We ran HSE06 on intermetallic IrZnAl (space group I4mm) and found that its total magnetic moment per atom is 0.02 Bohr magnetons per atom. We ran r²SCAN on rock-salt GaN (space group Fm-3m) and found that its total magnetic moment per atom is 0.00 Bohr magnetons per atom. We ran r²SCAN on Lu2Ta3N4 (space group P63/mmc) and found that its total magnetic moment per atom is 0.00 Bohr magnetons per atom. We ran r²SCAN on PbLa3TbSi3O13 (space group P6_3) (remark: 4f moments left out) and found that its total magnetic moment per atom is 0.00 Bohr magnetons per atom. When Fe4RuSi5 (space group Pmma) is calculated with PBEsol, the total magnetic moment per atom is 0.00 Bohr magnetons per atom. We ran r²SCAN+U on tristrontium tungstate (space group Pnma) and found that its total magnetic moment per atom is 0.00 Bohr magnetons per atom. When BeZrN2 (space group P3m1) is calculated with r²SCAN, the total magnetic moment per atom is 0.00 Bohr magnetons per atom. When the magnesium cadmium antimonide MgCd$_2$Sb$_2$ (space group P-3m1) is calculated with r²SCAN+rVV10, the total magnetic moment per atom is 0.00 Bohr magnetons per atom. When CsRb$_2$Hf$_3$Ge$_3$TaO$_{16}$ (space group Cmc2$_1$) is calculated with r²SCANh, the total magnetic moment per atom is 0.00 Bohr magnetons per atom. We ran r²SCAN on ordered Mg$_{0.75}$Zn$_{0.25}$TiO$_3$ (space group R3) and found that its total magnetic moment per atom is 0.00 Bohr magnetons per atom. When AgZn2InTe4 (space group I-4) is calculated with r²SCAN+rVV10, the total magnetic moment per atom is 0.00 Bohr magnetons per atom. When tenorite (copper monoxide) is calculated with HSE06, the total magnetic moment per atom is 0.00 Bohr magnetons per atom.